Calculated properties

| Formula | Symmetry | System | Method | Calculated VBM–CBM gap [eV] |
|---|---|---|---|---|
| CsDyS2 | P6_3/mmc | - | LDA+U+SOC | 1.67 |
| BaMn2Sn2 | I4/mmm | - | hybrid DFT (HSE06) | 0.00 |
| In3Ga2P3Sb2 | R3m | +3% uniaxial strain along [1-100], other dimensions held | DFT-LDA | 0.00 |
| In2Ga4AlP7 | Imm2 | +2% uniaxial deformation along [100] | hybrid DFT (HSE06) | 1.86 |
| Cs2PtF2Br2 | Pmm2 | - | hybrid DFT (HSE06) | 3.48 |
| Na2LiTaS4 | P-42m | ε = +2% along [100], all other strain components zero | hybrid DFT (HSE06) | 4.19 |
| Ag2In3 | P-3m1 | - | AM05 | 0.00 |
| YTiS | P4/nmm | - | PBEsol+DMFT | 0.00 |